Simulation summary

Crystal	Case	Functional	Remark	Result
Zn_Si defect near the interface between amorphous SiO2 and the amorphous InGaZnO4 beneath it	0.8 Å from interface 2 in a-SiO2, coordinated by 4 O	TASK	one site in one model; a metastable level in HSE06; includes a wider rearrangement of the stack; not converged with the cell's size; the same calculation in HSE06 missed its lab check	Fermi level above the amorphous InGaZnO4 VBM at which charge states -1 and -2 have equal formation energy 0.71 eV
N on O's site near the interface of amorphous Al2O3 on amorphous InGaZnO4	5.2 Å into the amorphous Al2O3 from interface 2, at a site bonded to 3 Al	TASK	one site in one model; a metastable level in HSE06; includes a wider rearrangement of the stack; not converged with the cell's size; an unsure charge correction; the same calculation in HSE06 missed its lab check	Fermi level above the amorphous InGaZnO4 VBM at which charge states +3 and +2 have equal formation energy 1.10 eV
C_O defect near the interface between amorphous HfO2 and the amorphous InGaZnO4 beneath it	3.1 Å from interface 1 on the amorphous InGaZnO4 side	HISS	one site in one model; one charge is only metastable; the glass itself may hold the carrier; includes a wider rearrangement of the stack; its depth differs with its charge; the same calculation in HSE06 missed its lab check	Fermi level above the amorphous InGaZnO4 VBM at which charge states +4 and +3 have equal formation energy 3.76 eV; Fermi level above the amorphous InGaZnO4 VBM at which charge states +2 and -2 have equal formation energy 4.17 eV